Computed values

With PBE+D3, we obtain for Se at the As position (site 2 of 3) in Al5 As3 Ga1 P3 in P1 (on 1 of 6 sublattice sites) (remark: doubtful: it includes the strain energy of another functional's geometry) a substitution energy of 0.43 eV. Calculations on Al at the Ga position (site 2 of 2) in Ga2 N3 Y1 in P3m1 (on 1 of 8 sublattice sites) with WC (remark: doubtful: it includes the strain energy of another functional's geometry) yield a substitution energy of -1.66 eV. Calculations on Si at the Al position in C15 YAl2 (on 1 of 16 sublattice sites) with PBEsol yield a substitution energy of -0.19 eV. Calculations on I at the S position in O3-type NaCrS2 (on 1 of 14 sublattice sites) with r2SCAN+rVV10 (remark: doubtful: it includes the strain energy of another functional's geometry) yield a substitution energy of 1.88 eV. Calculations on Pb at the Al position (site 2 of 4) in Al4 Ga1 N6 Y1 in Cm (on 1 of 8 sublattice sites) with PBE yield a substitution energy of 5.05 eV. With LDA, we obtain for N at the C position in Al2 C1 S1 in R3m (at a (0001) biaxial strain of -2% (ordered structure's axes), site fraction 1/7) a substitution energy of -2.53 eV. With PBEsol, we obtain for Ta substituting for Zr (site 2 of 3) in HfZr3CN3 in R3m (1 in 12) (remark: doubtful: it includes the strain energy of another functional's geometry) a substitution energy of 1.03 eV. With AM05, we obtain for Pb at the Ti position (next to 6 Si, 2 Ti and 4 W) in Mo1 Si4 Ti2 W1 in Pmm2 (on 1 of 8 sublattice sites) (remark: doubtful: it includes the strain energy of another functional's geometry) a substitution energy of 4.85 eV. Calculations on S at the N position (site 1 of 3) in C1 Hf6 N5 in P-3m1 (on 1 of 15 sublattice sites) with MACE-MPA-0 (machine-learned potential) yield a substitution energy of 1.95 eV. With MACE-MPA-0 (machine-learned potential), we obtain for Bi at the Si position (site 1 of 2) in Ge1 N8 Si5 in I-4 (on 1 of 10 sublattice sites) a substitution energy of 5.27 eV. With r2SCAN, we obtain for Zn at the Al position (next to 4 As) in Al2 As1 P1 in R3m (on 1 of 16 sublattice sites) (remark: doubtful: it includes the strain energy of another functional's geometry) a substitution energy of 1.40 eV. Calculations on O substituting for N (next to 3 In and 3 Sc) in YScIn2N4 in R-3m (1 in 16) with MACE-MPA-0 (machine-learned potential) yield a substitution energy of -2.77 eV. Calculations on P at the S position in Pb3 S2 Se1 in I4/mmm (on 1 of 10 sublattice sites) with r2SCAN+rVV10+SOC (remark: doubtful: it includes the strain energy of another functional's geometry) yield a substitution energy of 1.95 eV. With AM05, we obtain for Ni at the Si position in Ge1 Si1 W1 in P4/nmm (on 1 of 8 sublattice sites) (remark: doubtful: it includes the strain energy of another functional's geometry) a substitution energy of 1.37 eV. Calculations on Zn at the Ag position (next to 10 Ag and 2 Al) in Ag1 Al1 in P2/m (on 1 of 16 sublattice sites) with PBEsol (remark: doubtful: it includes the strain energy of another functional's geometry) yield a substitution energy of 0.02 eV. Calculations on Cl at the O position (next to 1 Cd and 3 Ga) in Cd2 Ga3 In1 O8 in R-3m (on 1 of 16 sublattice sites) with PBEsol yield a substitution energy of 2.32 eV. With PBE+D3(BJ), we obtain for I at the Se position (next to 3 Bi) in Bi2 Mn1 Se2 Te2 in P1 (on 1 of 8 sublattice sites) a substitution energy of 0.52 eV. With PBEsol, we obtain for Pb substituting for Al in MnFe2Al in Immm (under +0.75% of biaxial strain in the (100) plane ({110} on the underlying cubic axes), 1 in 8) a substitution energy of 3.18 eV. With MACE-MPA-0 (machine-learned potential), we obtain for Cd at the In position (site 2 of 2) in Ga1 In3 P4 in Amm2 (on 1 of 12 sublattice sites) a substitution energy of 0.26 eV. Calculations on Te substituting for Sb in Ca3NSb in Pm-3m (1 in 7) with PBE yield a substitution energy of -0.03 eV. Calculations on O at the P position in Al1 Ga1 P1 Sb1 in R3m (on 1 of 7 sublattice sites) with MACE-MPA-0 (machine-learned potential) yield a substitution energy of -1.73 eV. With LDA, we obtain for C at the N position in N1 Ti1 in P63/mmc (on 1 of 18 sublattice sites) (remark: doubtful: it includes the strain energy of another functional's geometry) a substitution energy of 2.76 eV. Calculations on Sb at the Sn position (site 2 of 2) in C1 Sn1 in P63mc (on 1 of 16 sublattice sites) with PBE+D3(BJ) (remark: doubtful: it includes the strain energy of another functional's geometry) yield a substitution energy of 1.54 eV. Calculations on P at the S position (site 3 of 3) in Mo3 S3 Te5 W1 in P1 (on 1 of 6 sublattice sites) with rVV10 (remark: doubtful: it relaxed to a cell whose proportions differ from the given one's by over 8%) yield a substitution energy of 1.39 eV.